Computed values

LiAm₂O₃ [Immm] / DFT (r2SCAN) / ΔEf -2.77 eV/atom
C₆H₄Au₂Cl₆N₂S₂ [C2/c] / r2SCAN+rVV10 / ΔEf -0.18 eV/atom